Within LDA, a (110) slab of Zr4CrZn3 (space group P4/mmm) (6.9 Å thick film) (remark: doubtful: it includes the strain energy of another functional's geometry) is found to have an E_surf of 2.2 J/m^2.

The (10-10) surface of Mg4IrRh3 (space group R-3m) (6.3 Å film) was studied in r2SCAN, where its E_surf equals 2.0 J/m^2.

The (11-20) surface of KLi2AsBr6 (space group R-3) (13.4 Å film) was studied in r2SCAN (remark: doubtful: it includes the strain energy of another functional's geometry), where its E_surf equals 0.2 J/m^2.

A (001) slab of Al2VO5 (space group Cmcm) (14.3 Å thick film) was studied in r2SCAN, where its E_surf equals 1.1 J/m^2.

Within r2SCAN, a (11-20) slab of Ag3Cu4 (space group R-3m) (6.8 Å thick film) is found to have an E_surf of 1.2 J/m^2.

A (110) slab of dicopper trioxide (space group Fdd2) (3.7 Å thick film) was studied in mBEEF (remark: doubtful: it includes the strain energy of another functional's geometry), where its E_surf equals 1.5 J/m^2.

A (110) slab of LiBi3O4At2 (space group Amm2) (5.9 Å thick film) was studied in PBEsol (remark: doubtful: the cell isn't fully relaxed), where its E_surf equals 0.5 J/m^2.

A (100) slab of SrHN (space group Cmcm) (12.9 Å thick film) was studied in PBEsol, where its E_surf equals 0.4 J/m^2.